Calculated properties

| compound | method | GB segregation energy E_seg per defect [eV] | γGB [J m⁻²] | excess volume [angstrom] |
|---|---|---|---|---|
| Σ5 twist (100) grain boundary in Co, second form, with S in hole 1 and B in hole 2 and B for its roomy atom | PET-OMATPES (a learned potential) | -1.61 | -0.897 | 1.00 |